First-principles data

When a copper interstitial defect in cubic diamond (C) is calculated with r2SCAN meta-GGA, the nearest-neighbor Cu-C distance (charge state 0) is 1.66 Å and the nearest-neighbor Cu-C distance (charge state -2) is 1.71 Å. When copper incorporated on the silicon sublattice in 3C-SiC in No. 216 is calculated with HSE06 hybrid DFT, the nearest-neighbor Cu-C distance (charge state +1) is 2.00 Å, the Cu off-site displacement, q = +1 is 0.01 Å, the nearest-neighbor Cu-C distance (charge state 0) is 2.01 Å, the Cu off-site displacement, q = 0 is 0.01 Å, the nearest-neighbor Cu-C distance (charge state -1) is 1.99 Å and the Cu off-site displacement, q = -1 is 0.06 Å.